CdBeTe₂ [Pna2₁], Sb-on-Te substitution (Sb_{Te}) / the study of a defect (r²SCAN+rVV10, against HSE06's band edges, with one trapped carrier's self-interaction removed) / defect formation enthalpy at mid-gap E_F under the growth conditions most favourable to the defect 0.21 eV